Calculated properties

Formula; System; Theory; Remark; Result
aqueous-phase oxidation of Ga(OH)2(H2O)-AsH2 (a model cluster for GaAs) with H2O2 at the Ga-As bond; 1 further explicit water, etchant at 1 mol/L, multistep oxidation; r2SCAN-D4/SMD//B3LYP-D4; "this method missed its lab check; includes the metal's uptake of water; the metal may hold too few waters"; "G(reactant complex) − G(separated reactants) at 25 °C -4.6 kJ/mol; Gibbs energy of the first transition state relative to the separated reactants (As-O forms, O-O breaks and 2 H transfers, 25 °C) 57.1 kJ/mol; Gibbs energy of the intermediate relative to the separated reactants (with the bond whole and no new group other than water on the metal after the oxidant has split, 25 °C) -281.2 kJ/mol; G(product complex) − G(separated reactants) at 25 °C -308.7 kJ/mol"
Si–O bond cleavage in Si(OH)3-OSiH3 (a cluster model of SiO2) by OH⁻ in aqueous solution; 3 additional explicit water molecules, 1 M etchant, associative mechanism; ωB97M-V/C-PCM//B3LYP-D4; this method missed its lab check; "G(reactant complex) − G(separated reactants) at 25 °C -20.4 kJ/mol; Gibbs free energy of the first transition state (Si-O bond formation and H transfer) relative to the separated reactants at 25 °C 31.7 kJ/mol; Gibbs free energy of the intermediate (adduct) relative to the separated reactants at 25 °C 2.3 kJ/mol; ΔG‡(TS2) with respect to the separated reactants for Si–O bond scission at 25 °C 24.3 kJ/mol; G(product complex) − G(separated reactants) at 25 °C -21.3 kJ/mol"
the aqueous cleavage of the Si-H bond of Si(OSiH3)3-H (a cluster model of silicon's native oxide) by F⁻; 3 further explicit waters, etchant at 1 mol/L, associative path; ωB97M-V/C-PCM//B3LYP-D4; this method missed its lab check; "G(reactant complex) − G(separated reactants) at 25 °C 50.3 kJ/mol; Gibbs free energy of the intermediate (adduct) relative to the separated reactants at 25 °C 22.7 kJ/mol; Gibbs energy of the second transition state relative to the separated reactants (Si-O forms, Si-H breaks and 2 H transfers, 25 °C) 77.6 kJ/mol; G(product complex) − G(separated reactants) at 25 °C -67.6 kJ/mol"
attack of aqueous F⁻ on the oxide of SiGe (modeled by the GeF3-OSiH3 cluster) with rupture of the Ge–O bond; 3 additional explicit water molecules, 1 M etchant, associative mechanism; r2SCAN-D4/SMD//B3LYP-D4; this method missed its lab check; "G(reactant complex) − G(separated reactants) at 25 °C 37.7 kJ/mol; G(first intermediate, adduct) − G(separated reactants) at 25 °C -60.2 kJ/mol; Gibbs energy at 25 °C of the 2nd TS (Ge–F bond formation, 3 hydrogen transfers) minus that of the separated reactants -46.6 kJ/mol; ΔG(IM2) relative to isolated reactants (adduct, T = 25 °C) -95.1 kJ/mol; G_rel of the 3rd TS (2 H transfers, T = 25 °C, separated reactants as reference) -75.6 kJ/mol; Gibbs free energy of the third intermediate (adduct) relative to the separated reactants at 25 °C -78.4 kJ/mol"
aqueous cleavage of the Si-O bond of Si(OH)3-OC2H5 (a cluster model of deposited SiO2) by acid hydrolysis with H3O⁺; 3 additional explicit water molecules, 1 M etchant, associative mechanism; r2SCAN-D4/SMD//B3LYP-D4; "this method missed its lab check; probably too high, as the hydronium must stay beside the bond"; "G(reactant complex) − G(separated reactants) at 25 °C 23.0 kJ/mol; Gibbs free energy of the first transition state (Si-O bond formation and H transfer) relative to the separated reactants at 25 °C 63.5 kJ/mol; Gibbs free energy of the intermediate (adduct) relative to the separated reactants at 25 °C 57.5 kJ/mol; Gibbs energy of the Si–O cleavage/H-transfer transition state TS2 at 25 °C relative to the reactants at infinite separation 60.9 kJ/mol; G(product complex) − G(separated reactants) at 25 °C 19.9 kJ/mol"
Si-Si bond cleavage in Si(SiH3)2F-SiH3 (a cluster model of silicon) by HF in aqueous solution; 3 additional explicit water molecules, 1 M etchant, associative mechanism; r2SCAN-D4/SMD//B3LYP-D4; this method missed its lab check; "G(reactant complex) − G(separated reactants) at 25 °C 29.7 kJ/mol; Gibbs free energy of the intermediate (adduct) relative to the separated reactants at 25 °C 33.3 kJ/mol; G(product complex) − G(separated reactants) at 25 °C -58.0 kJ/mol"
the aqueous cleavage of the In-O bond of In(OH)2(H2O)-OIn(OH)2(H2O) (a cluster model of In2O3) by water (helped by NH3); 3 further explicit waters, etchant at 1 mol/L, hydrolysis; PBE0-D3(BJ)/SMD//B3LYP-D4; "this method missed its lab check; includes the metal's uptake of water; the metal may hold too few waters; forms with a further bridge, which can be much lower, were left out"; "G(reactant complex) − G(separated reactants) at 25 °C -41.2 kJ/mol; Gibbs energy of the activated complex for indium–oxygen bond rupture minus that of the isolated reactants at 25 °C -6.0 kJ/mol; G(product complex) − G(separated reactants) at 25 °C -19.7 kJ/mol"
the aqueous cleavage of the Si-O bond of Si(CH3)3-OSiH3 (a cluster model of a low-k organosilicate) by HF with H3O⁺; 3 further explicit waters, etchant at 1 mol/L, its parts already together, direct path with no adduct; PBE0-D3(BJ)/SMD//B3LYP-D4; this method missed its lab check; "G(reactant complex) − G(separated reactants) at 25 °C 20.8 kJ/mol; G_rel of the TS (Si–F formation + Si–O scission + 3 H transfers, 25 °C, zero at isolated reactants) 86.4 kJ/mol; G(product complex) − G(separated reactants) at 25 °C 11.0 kJ/mol"
the aqueous cleavage of the Si-O bond of SiH3-OSiH3 (a cluster model of hydrogen silsesquioxane) by HF; 3 further explicit waters, etchant at 1 mol/L, associative path; LC-ωPBE-D3(BJ)/SMD//B3LYP-D4; this method missed its lab check; "G(reactant complex) − G(separated reactants) at 25 °C 31.9 kJ/mol; G(first intermediate, adduct) − G(separated reactants) at 25 °C 52.1 kJ/mol; ΔG(IM2) relative to isolated reactants (adduct, T = 25 °C) 26.2 kJ/mol; G(product complex) − G(separated reactants) at 25 °C 22.0 kJ/mol"
aqueous-phase Si–O bond scission by H3PO4 in the Si model cluster SiH2(SiH3)-OH; 3 additional explicit water molecules, 1 M etchant, associative mechanism; PBE0-D3(BJ)/SMD//B3LYP-D4; this method missed its lab check; "G(reactant complex) − G(separated reactants) at 25 °C 11.9 kJ/mol; Gibbs free energy of the first transition state (Si-O bond formation and H transfer) relative to the separated reactants at 25 °C 50.3 kJ/mol; G(product complex) − G(separated reactants) at 25 °C 2.2 kJ/mol"
aqueous-phase HCl attack that cleaves the Zr–O bond of the Zr-silicate model cluster Zr(OH)3-OSi(OH)3; with 3 extra waters treated explicitly, 1 mol L⁻¹ preassembled etchant, metal first coordinates the incoming group; ωB97M-V/C-PCM//B3LYP-D4; "this method missed its lab check; includes the metal's uptake of water; the metal may hold too few waters; forms with a further bridge, which can be much lower, were left out"; "G(reactant complex) − G(separated reactants) at 25 °C -97.3 kJ/mol; G_rel of the 1st TS (forming Zr–Cl bond, 25 °C, zero at separated reactants) -50.7 kJ/mol; ΔG(INT1) at 25 °C relative to separated reactants (scissile bond intact, incoming non-water ligand coordinated to the metal) -109.3 kJ/mol; ΔG‡(TS2, H transfer) measured from the separated reactants at 25 °C -57.3 kJ/mol; G_rel of intermediate 2 after coordination of a new non-water ligand to the metal and before bond cleavage (25 °C, reference: separated reactants) -66.2 kJ/mol; G(product complex) − G(separated reactants) at 25 °C -79.2 kJ/mol"
cleavage of the Si–Si bond in the Si cluster model Si(SiH3)2(OH)-SiH3 by aqueous F⁻; 3 additional explicit water molecules, 1 M etchant, associative mechanism; r2SCAN-D4/SMD//B3LYP-D4; this method missed its lab check; "G(reactant complex) − G(separated reactants) at 25 °C 13.1 kJ/mol; G_rel of the 1st TS (forming Si–F bond, 25 °C, zero at separated reactants) 45.2 kJ/mol; Gibbs free energy of the intermediate (adduct) relative to the separated reactants at 25 °C 42.8 kJ/mol; ΔG‡ measured from the separated reactants at 25 °C (TS2: Si–Si scission and H transfer) 71.6 kJ/mol; G(product complex) − G(separated reactants) at 25 °C -49.2 kJ/mol"
Si-O bond-breaking reaction in wet etching of As-doped oxide (modeled as a SiF3-OAs(OH)2 cluster) by aqueous HF2⁻; 3 additional explicit water molecules, 1 M etchant, associative mechanism; r2SCAN-D4/SMD//B3LYP-D4; this method missed its lab check; "G(reactant complex) − G(separated reactants) at 25 °C 11.2 kJ/mol; Gibbs free energy of the first transition state (Si-O bond formation and H transfer) relative to the separated reactants at 25 °C 12.5 kJ/mol; G(first intermediate, adduct) − G(separated reactants) at 25 °C -2.1 kJ/mol; Gibbs free energy of TS2 (Si–F bond formation with H transfer) relative to the separated reactants at 25 °C 17.1 kJ/mol; ΔG(IM2) relative to isolated reactants (adduct, T = 25 °C) -25.6 kJ/mol; ΔG(separated reactants → Si-O cleavage TS3) at 25 °C -6.2 kJ/mol"
aqueous oxidation of the Si-Si bond of SiH2(OH)-SiH2PH2 (a cluster model of phosphorus-doped silicon) by H2O2; multistep oxidation in 1 M etchant with 3 extra explicit solvent waters; LC-ωPBE-D3(BJ)/SMD//B3LYP-D4; this method missed its lab check; "G(reactant complex) − G(separated reactants) at 25 °C 26.7 kJ/mol; G(first intermediate, adduct) − G(separated reactants) at 25 °C 83.1 kJ/mol; Gibbs free energy of TS2 (2 H transfers) relative to the separated reactants at 25 °C 89.1 kJ/mol; ΔG(IM2) relative to isolated reactants (adduct, T = 25 °C) 44.9 kJ/mol; Gibbs energy of the third transition state relative to the separated reactants (Si-O forms, Si-Si breaks, O-O breaks and 3 H transfers, 25 °C) 111.6 kJ/mol; G(product complex) − G(separated reactants) at 25 °C -509.4 kJ/mol"
the aqueous cleavage of the Si-C bond of Si(OH)3-CH3 (a cluster model of a low-k organosilicate) by acid hydrolysis with H3O⁺; 3 further explicit waters, etchant at 1 mol/L, dissociative path; DLPNO-CCSD(T)/CBS//B3LYP-D4 plus ωB97M-V/SMD solvation; "this method missed its lab check; probably too high, as the hydronium must stay beside the bond"; "G(reactant complex) − G(separated reactants) at 25 °C 29.1 kJ/mol; Gibbs energy of the first transition state relative to the separated reactants (Si-C breaks and H transfer, 25 °C) 185.5 kJ/mol; free energy of the bond-cleaved intermediate (no replacement group bound) with respect to the isolated reactants at 25 °C 139.7 kJ/mol; G(product complex) − G(separated reactants) at 25 °C -44.6 kJ/mol"
Al–O bond-breaking step in the wet etching of Al2O3 (modeled by the Al(OH)2(H2O)-OAl(OH)2(H2O) cluster) by aqueous HO2⁻ with retention of the etchant's O–O bond; with 3 extra explicit water molecules and 1 M etchant, route where the new group first attaches to the metal; ωB97M-V/C-PCM//B3LYP-D4; "this method missed its lab check; includes the metal's uptake of water; the metal may hold too few waters; forms with a further bridge, which can be much lower, were left out"; "G(reactant complex) − G(separated reactants) at 25 °C -75.0 kJ/mol; ΔG(INT1) at 25 °C relative to separated reactants (scissile bond intact, incoming non-water ligand coordinated to the metal) -43.7 kJ/mol; G_rel of intermediate 2 after coordination of a new non-water ligand to the metal and before bond cleavage (25 °C, reference: separated reactants) -65.6 kJ/mol; G_rel of the 3rd TS (3 H transfers, T = 25 °C, separated reactants as reference) -36.6 kJ/mol; G_rel of intermediate 3 (bond intact, new non-H2O ligand on metal, zero at separated reactants, 25 °C) -83.9 kJ/mol; ΔG_TS4 relative to the sum of the isolated reactants (Al-O scission, T = 25 °C) -28.9 kJ/mol"
HCl-induced Ge–F bond rupture in Ge(OH)3-F in aqueous media; explicit solvation by 3 extra waters, 1 molar etchant in preassociated form, associative channel; DLPNO-CCSD(T)/CBS//B3LYP-D4 plus ωB97M-V/SMD solvation; this method missed its lab check; "G(reactant complex) − G(separated reactants) at 25 °C 14.3 kJ/mol; G_rel of the 1st TS (forming Ge–Cl bond, 25 °C, zero at separated reactants) 21.6 kJ/mol; Gibbs free energy of the intermediate (adduct) relative to the separated reactants at 25 °C 14.5 kJ/mol; Gibbs energy of the Ge–F cleavage/H-transfer transition state TS2 at 25 °C relative to the reactants at infinite separation 35.6 kJ/mol; G(product complex) − G(separated reactants) at 25 °C 9.8 kJ/mol"
aqueous cleavage of the Si-O bond of SiH-O at a corner of the cage Si4O6, whose other corners bear H (a cluster model of hydrogen silsesquioxane) by OH⁻; 3 additional explicit water molecules, 1 M etchant, associative mechanism; r2SCAN-D4/SMD//B3LYP-D4; this method missed its lab check; "G(reactant complex) − G(separated reactants) at 25 °C 37.8 kJ/mol; G(first intermediate, adduct) − G(separated reactants) at 25 °C 20.9 kJ/mol; ΔG(IM2) relative to isolated reactants (adduct, T = 25 °C) -31.3 kJ/mol; ΔG(separated reactants → Si-O cleavage TS3) at 25 °C -24.9 kJ/mol; G(product complex) − G(separated reactants) at 25 °C -101.8 kJ/mol"
aqueous cleavage of the Si-O bond of Si(OH)3-OAs(OH)2 (a cluster model of arsenic-doped oxide) by water; associative route in pure H₂O, 3 explicit waters in addition to the reactants; ωB97M-V/C-PCM//B3LYP-D4; this method missed its lab check; "G(reactant complex) − G(separated reactants) at 25 °C 0.6 kJ/mol; G_rel of the 1st TS (forming Si–O bond, 25 °C, zero at separated reactants) 50.4 kJ/mol; G(first intermediate, adduct) − G(separated reactants) at 25 °C 46.8 kJ/mol; ΔG(IM2) relative to isolated reactants (adduct, T = 25 °C) 76.4 kJ/mol; Gibbs energy ΔG at 25 °C of transition state 3 (silicon–oxygen bond cleavage accompanied by hydrogen transfer) referenced to infinitely separated reactants 85.9 kJ/mol; G(product complex) − G(separated reactants) at 25 °C 15.0 kJ/mol"
rupture of the silicon–oxygen bond of the low-k organosilicate model compound Si(CH3)3-OH by HF in an aqueous medium; extra explicit H2O: 3, etchant: 1 mol/L, pathway: direct, no adduct; DLPNO-CCSD(T)/CBS//B3LYP-D4 plus ωB97M-V/SMD solvation; this method missed its lab check; "G(reactant complex) − G(separated reactants) at 25 °C 27.0 kJ/mol; transition-state free energy relative to infinitely separated reactants at 25 °C (Si–F bond forms as Si–O bond breaks) 107.6 kJ/mol; G(product complex) − G(separated reactants) at 25 °C 1.0 kJ/mol"
Si-O bond breaking by H3PO4 (aqueous, SiO_xN_y cluster model Si(NH2)2(OH)-OSiH3); 3 additional explicit water molecules, 1 M etchant, associative mechanism; ωB97M-V/C-PCM//B3LYP-D4; this method missed its lab check; "G(reactant complex) − G(separated reactants) at 25 °C -9.9 kJ/mol; free energy of TS1 with respect to the isolated reactants at 25 °C (Si–O formation with 3 H transfers) 20.8 kJ/mol; G(first intermediate, adduct) − G(separated reactants) at 25 °C -28.0 kJ/mol; Gibbs free energy of TS2 (2 H transfers) relative to the separated reactants at 25 °C -9.4 kJ/mol; ΔG(IM2) relative to isolated reactants (adduct, T = 25 °C) -49.2 kJ/mol; relative Gibbs energy of the third transition state (Si-O bond formation, 25 °C, separated reactants = 0) -16.1 kJ/mol"
the aqueous cleavage of the Si-O bond of SiF3-OSiH3 (a cluster model of SiO2) by HF with HCl; 3 further explicit waters, etchant at 1 mol/L, its parts already together, associative path; ωB97M-V/SMD//B3LYP-D4; this method missed its lab check; "G(reactant complex) − G(separated reactants) at 25 °C 23.2 kJ/mol; Gibbs free energy of the first transition state (Si-F bond formation and H transfer) relative to the separated reactants at 25 °C 35.3 kJ/mol; G(first intermediate, adduct) − G(separated reactants) at 25 °C 21.3 kJ/mol; ΔG(IM2) relative to isolated reactants (adduct, T = 25 °C) 32.3 kJ/mol; Gibbs free energy of the third intermediate (adduct) relative to the separated reactants at 25 °C 13.5 kJ/mol; free-energy change at 25 °C on going from the separated reactants to the fourth transition state (in which Si–O breaks and H is transferred) 39.9 kJ/mol"
aqueous cleavage of the Zn-O bond of Zn(OH)(H2O)2-OZn(OH)(H2O)2 (a cluster model of an oxide of In, Ga, Zn or Sn, such as IGZO or ITO) by NH2OH (by its O); with 3 extra explicit water molecules and 1 M etchant, route where the new group first attaches to the metal; PBE0-D3(BJ)/SMD//B3LYP-D4; "this method missed its lab check; includes the metal's uptake of water; the metal may hold too few waters; forms with a further bridge, which can be much lower, were left out"; "G(reactant complex) − G(separated reactants) at 25 °C -16.4 kJ/mol; G_rel of the 1st TS (forming Zn–O bond, 25 °C, zero at separated reactants) 8.2 kJ/mol; ΔG of the intermediate vs. separated reactants (bond intact, new ligand other than H2O on the metal, 25 °C) -19.1 kJ/mol; ΔG‡(TS2) with respect to the separated reactants for Zn–O bond scission at 25 °C 23.8 kJ/mol; G(product complex) − G(separated reactants) at 25 °C 3.9 kJ/mol"
the aqueous cleavage of the Si-O bond of Si(OSiH3)3-OSiH3 (a cluster model of SiO2) by H3PO4; 3 further explicit waters, etchant at 1 mol/L, associative path; PBE0-D3(BJ)/SMD//B3LYP-D4; this method missed its lab check; "G(reactant complex) − G(separated reactants) at 25 °C 28.1 kJ/mol; G(first intermediate, adduct) − G(separated reactants) at 25 °C 65.6 kJ/mol; ΔG‡(TS2, H transfer) measured from the separated reactants at 25 °C 72.6 kJ/mol; ΔG(IM2) relative to isolated reactants (adduct, T = 25 °C) 75.1 kJ/mol; G(product complex) − G(separated reactants) at 25 °C 32.1 kJ/mol"